Calculated properties

crystal; case; functional; remark; result
beta-silicon nitride; C incorporated on the N sublattice (CN), charge +1, C3 symmetry; PBEsol at r²SCAN's lattice; -; bond length C-N (at the defect) 1.651 Å
magnesium- and titanium-codoped wurtzite AlN, with 12.5% and 12.5% of cation sites occupied, respectively; stress-free, one quasi-random Al36Mg6Ti6N48 cell, uniform polarization reversal through the layered hexagonal structure; DFT (LDA); not checked against measurements; "switching barrier 79.1 meV per formula unit; energy of the reversed state relative to the start, with the dopants left in place -3.6 meV per formula unit; spontaneous polarization (half the charge switched along c) 126.5 μC/cm²"
interstitial N at the coincidence interface of Si-terminated CoSi2(111) with N-terminated wurtzite AlN(000-1); one solute atom per 1.10 nm², matched at 9:13 surface cells, rotated by 13.9°, AlN strained by 0.7% and 0.7%; DFT (PBEsol); "the same calculation in r2SCAN missed its lab check; an idealized interface, with no sites tried inside the AlN; the conductor would break within itself first; includes a transfer of charge that parted faces wouldn't have"; Rice-Wang change in the work of separation per solute atom (negative if embrittling) (solute on the AlN fracture surface) -0.27 eV
gaseous HfMe4; name: tetramethylhafnium; CCSD(T)//ωB97X-D3(BJ); not checked against measurements; "vertical ionization energy 9.55 eV; adiabatic ionization energy 8.79 eV"